Computed values

When an O atom (bonded to 1 In and 2 Ga; 3.80 Å from the defect) at an O vacancy holding one H (charge -1; as H on metal; the missing O was bonded to 3 In and 1 Zn; nearest metals In at 1.7 Å, Zn at 2.0 Å, In at 2.5 Å, In at 2.7 Å and In at 2.8 Å) in a-InGaZnO4 (low density, 5.53 g/cc) is calculated with LAK on r2SCAN geometries (remark: such values missed their lab check; a learned potential made the glass; it may ionize in a larger cell; metals trap two of the electrons, and in HSE06 such forms are almost never as stable as charge +1), the quadrupole coupling C_Q of ¹⁷O is 5.46 MHz.